Calculated properties

Crystal  Case  Method  Remark  ΔG_rxn at 25 °C [kJ/mol]  Electronic energy of reaction [kJ/mol]
HF + SiH(OH)(AsH2)(SiH3) → SiF(OH)(AsH2)(SiH3) + H2 (in water)  1 M undissociated species in pure water, implicit solvent only  ωB97M-V/SMD//B3LYP-D4  checked against only a few measurements; the continuum hydrates HF too weakly  -113.5  -109.7